Computed values

Formula  Symmetry  Functional  Energy of mixing ΔE$_{mix}$ (reference states: In$_{2}$Ga$_{2}$As$_{3}$Sb and Al$_{2}$Ga$_{2}$As$_{3}$Sb, both in space group Amm2) [meV per atom]
ordered Al$_{0.25}$In$_{0.25}$Ga$_{0.5}$As$_{0.75}$Sb$_{0.25}$  Amm2  WC  21.09